First-principles data

Compound & Symmetry & System & Functional & Remark & Bond length d of the most stretched Au–Au pair at a tensile strain of 10% [Å] & Bond length d of the most stretched Au–Au pair at a tensile strain of 12.5% [Å] & Bond length d of the most stretched Au–Au pair at a tensile strain of 15% [Å] & Bond length d of the most stretched Au–Au pair at a tensile strain of 17.5% [Å] & Bond length d of the most stretched Au–Au pair at a tensile strain of 20% [Å] & Bond length d of the most stretched Au–Au pair at a tensile strain of 22.5% [Å] \\
\hline
Au & Fm-3m & tensile axis ∥ [100], all other σij = 0 & r2SCAN & past the first instability in r2SCAN & 3.015 & 3.045 & 3.077 & 3.110 & 3.145 & 3.182 \\